crystal & case & method & average tellurium–fluorine bond length [angstrom] & mean bond length ⟨Te–O$_{oxo}$⟩ [angstrom] & ⟨r(Te–O$_{OH}$)⟩ [angstrom] & number of hydrogen bonds donated to outer-sphere water molecules & number of H-bonds accepted from outer-shell waters \\
\hline
[TeO$_{2}$F(OH)]2− in water & singlet seesaw complex & B3LYP-D4/C-PCM with 12 explicit outer waters & 2.430 & 1.889 & 2.041 & 1 & 9 \\